According to r2SCAN, the (112) surface of Mn2Fe5Al in I4/mmm has a specific surface energy of 2.34 J/m2.
According to r2SCAN, Zn8Te7Se in P-42m has a calculated EP at the smallest direct gap of 12.99 eV.
According to r2SCAN, with independent particles, SrIrGe3 in I4mm has an extinction coefficient k of the film at 193 nm of 2.28, a film n at 193 nm of 1.45 and a thickness for OD 3 at 193 nm of 48 nm.
At the Boltzmann equation in r2SCAN level, molybdenum(III) oxide in R-3c, #167 shows a coherence fraction κC/(κP + κC) at room temperature from r2SCAN BTE calculations of 0.00 % and a mean phonon Γ/ω at room temperature (r2SCAN BTE) of 0.50 %.
According to r2SCAN, BaSrZn in P4/nmm, #129 has a phonon-limited resistivity along the most conductive direction at room temperature of 36.32 μΩ·cm.
At the HSE06 level, LaAsP4 in P2_1/m, #11 shows a calculated VBM–CBM gap of 0.62 eV.
According to r2SCAN, the (110) CsCl-type GdRh surface has a vacuum work function of 3.47 eV.
At the r2SCAN, averaged at 300 K, over all directions level, Li2SnTeO6 in Pnn2, #34 shows a mean hole effective mass mh* of 2.84 m0.